compound & space group & case & method & remark & result \\
\hline
Zr$_3$STe$_5$ & P3m1 & - & r2SCAN+rVV10 & without LO-TO splitting & highest zone-center phonon frequency 277 cm⁻¹ \\
AgIn5 & P4/mmm & - & r2SCAN & - & density 7.761 g/cm³; mean distance to the nearest neighbour 3.141 Å; lattice constant a 3.268 Å; lattice constant c 13.66 Å; mean distance from the In site to its 12 nearest neighbours 3.286 Å \\
CaRh$_3$GaGe & P$\bar{6}$m2 & - & PBEsol & - & resistivity times mean free path, ρλ (in the basal plane) 30.74 10⁻¹⁶ Ω m²; resistivity times mean free path, ρλ (along c) 5.190 10⁻¹⁶ Ω m²; Poisson's ratio (Hill average) 0.286; longitudinal speed of sound in a polycrystal 5.530 km/s; transverse speed of sound in a polycrystal 3.029 km/s; elastic Debye temperature 392.4 K \\
Hf2MnIr & I4/mmm & - & mBEEF & - & density of states within about 0.4 eV of the Fermi level 0.301 states/eV per atom \\
SrTiSb & I4/mmm & on the lattice of SrScSb & PBEsol & - & calculated band gap 0.00 eV \\
K$_2$Na$_2$HgAs$_2$ & R$\bar{3}$m & - & PBEsol+SOC & - & formation energy -0.39 eV per atom \\
HfTi3Ga4Sb4 & I4mm & - & PET-OMat-S (machine-learned potential) & - & shear modulus (Hill average) 38.08 GPa; Young's modulus (Hill average) 98.74 GPa; highest zone-centre vibration of the computed cell 241.4 cm⁻¹; energy of mixing from TiGaSb and HfGaSb in the P4/nmm structure 9.742 meV/atom; Poisson's ratio (Hill average) 0.296; longitudinal speed of sound in a polycrystal 4.183 km/s \\
Ta$_5$Pd & Cmmm & - & PBEsol & without LO-TO splitting & highest zone-center phonon frequency 185 cm⁻¹ \\